crystal	symmetry	theory	elastic Debye temperature [K]
CdZn3S2Se2	P3m1	DFT (PBE)	265.4